DFT (r2SCAN) predicts that the rhombohedral CuTiSe<sub>2</sub>(10-14) surface in R3m, rhombohedral (slab: large) has an adsorption energy of H by r2SCAN of 0.33 eV, an adsorption energy of CO by r2SCAN of -0.95 eV and an adsorption energy of H less that of CO by r2SCAN of 1.29 eV. DFT (r2SCAN) predicts that the (0001) surface of Ni6ZnGa5 in P-6m2 has an adsorption energy of H by r2SCAN of -0.83 eV, an adsorption energy of Cl by r2SCAN of -1.45 eV and an adsorption energy of H less that of Cl by r2SCAN of 0.62 eV. DFT (r2SCAN) gives Ti4TaC5 in I4/m (slab: large) an adsorption energy of H by r2SCAN of -0.26 eV, an adsorption energy of Cl by r2SCAN of -0.78 eV and an adsorption energy of H less that of Cl by r2SCAN of 0.53 eV. DFT (r2SCAN) gives the (12-32) surface of Cu3RuO6 in R-3 an adsorption energy of H by r2SCAN of -1.88 eV, an adsorption energy of CH3 by r2SCAN of -0.43 eV and an adsorption energy of H less that of CH3 by r2SCAN of -1.45 eV. DFT (r2SCAN) gives the monoclinic Zn<sub>5</sub>Ga<sub>16</sub>Sn<sub>3</sub>As<sub>24</sub>(001) surface in P2, monoclinic (slab: large) an adsorption energy of H by r2SCAN of -0.74 eV, an adsorption energy of O by r2SCAN of 1.00 eV and an adsorption energy of H less that of O by r2SCAN of -1.74 eV. DFT (r2SCAN) predicts that the trigonal Ni<sub>2</sub>Ir<sub>5</sub>Pt<sub>2</sub>(0001) surface in P-3m1, trigonal (slab: large) has an adsorption energy of H by r2SCAN of -0.06 eV, an adsorption energy of O by r2SCAN of 2.33 eV and an adsorption energy of H less that of O by r2SCAN of -2.39 eV. DFT (r2SCAN) predicts that the CsCl-type ruthenium monosilicide(110) surface (slab: large) has an adsorption energy of H by r2SCAN of -0.20 eV. DFT (r2SCAN) gives Cu4Te3S in I-42m (slab: large) an adsorption energy of H by r2SCAN of -0.11 eV, an adsorption energy of OOH by r2SCAN of 4.18 eV and an adsorption energy of H less that of OOH by r2SCAN of -4.29 eV. DFT (r2SCAN) gives the CrB-type nickel monoboride(111) surface (slab: large) an adsorption energy of H by r2SCAN of -0.40 eV, an adsorption energy of CH3 by r2SCAN of 0.06 eV and an adsorption energy of H less that of CH3 by r2SCAN of -0.46 eV. DFT (r2SCAN) predicts that monoclinic CoPtGe<sub>2</sub> in P2<sub>1</sub>/m, monoclinic (slab: large) has an adsorption energy of H by r2SCAN of -0.31 eV, an adsorption energy of S by r2SCAN of -1.04 eV and an adsorption energy of H less that of S by r2SCAN of 0.73 eV. DFT (r2SCAN) gives the (001) surface of Li2Zr5N7 in I4/mmm (slab: large) an adsorption energy of H by r2SCAN of 0.17 eV. DFT (r2SCAN) gives the trigonal Li<sub>12</sub>Ag<sub>12</sub>Cu<sub>10</sub>Se<sub>3</sub>I<sub>32</sub>(10-10) surface in P3, trigonal an adsorption energy of H by r2SCAN of -0.34 eV, an adsorption energy of CO by r2SCAN of -0.71 eV and an adsorption energy of H less that of CO by r2SCAN of 0.37 eV. DFT (r2SCAN) gives the (111) surface of FeB in Cmcm (slab: large) an adsorption energy of H by r2SCAN of -0.43 eV. DFT (r2SCAN) gives the (112) surface of Fe3B4 in Immm an adsorption energy of H by r2SCAN of -0.56 eV. DFT (r2SCAN) gives the α-cobalt metal(0001) surface in P6<sub>3</sub>/mmc, hexagonal an adsorption energy of H by r2SCAN of -0.59 eV, an adsorption energy of N by r2SCAN of -0.08 eV and an adsorption energy of H less that of N by r2SCAN of -0.51 eV. DFT (r2SCAN) predicts that the monoclinic CuNi<sub>40</sub>IrTe<sub>32</sub>(001) surface in Pm, monoclinic has an adsorption energy of H by r2SCAN of 0.27 eV, an adsorption energy of S by r2SCAN of 0.62 eV and an adsorption energy of H less that of S by r2SCAN of -0.36 eV. DFT (r2SCAN) gives the cubic Ni<sub>2</sub>Zn<sub>3</sub>Ge(100) surface in Fd-3m, cubic (slab: large) an adsorption energy of H by r2SCAN of -0.54 eV, an adsorption energy of CO by r2SCAN of -1.46 eV and an adsorption energy of H less that of CO by r2SCAN of 0.92 eV. DFT (r2SCAN) gives orthorhombic Pd<sub>6</sub>B in Fddd, orthorhombic an adsorption energy of H by r2SCAN of -0.56 eV. DFT (r2SCAN) gives the orthorhombic cobalt monoboride(210) surface in Pnma, orthorhombic (slab: large) an adsorption energy of H by r2SCAN of -0.32 eV, an adsorption energy of Cl by r2SCAN of -0.70 eV and an adsorption energy of H less that of Cl by r2SCAN of 0.38 eV. DFT (r2SCAN) gives the tetragonal Mn<sub>3</sub>Al(112) surface in I4/mmm, tetragonal (slab: large) an adsorption energy of H by r2SCAN of -0.69 eV, an adsorption energy of N by r2SCAN of -0.92 eV and an adsorption energy of H less that of N by r2SCAN of 0.23 eV. DFT (r2SCAN) gives Cu3Si in Pmmn (slab: large) an adsorption energy of H by r2SCAN of -0.32 eV. DFT (r2SCAN) gives the orthorhombic Rh<sub>5</sub>Ge<sub>3</sub>(100) surface in Pbam, orthorhombic an adsorption energy of H by r2SCAN of -0.13 eV, an adsorption energy of CH3 by r2SCAN of 0.56 eV and an adsorption energy of H less that of CH3 by r2SCAN of -0.69 eV. DFT (r2SCAN) gives the CoSn-type PtTl(0001) surface (slab: large) an adsorption energy of H by r2SCAN of -0.39 eV, an adsorption energy of S by r2SCAN of -0.65 eV and an adsorption energy of H less that of S by r2SCAN of 0.26 eV. DFT (r2SCAN) gives the monoclinic FeNiAs<sub>4</sub>(110) surface in P2/m, monoclinic (slab: large) an adsorption energy of H by r2SCAN of -0.24 eV.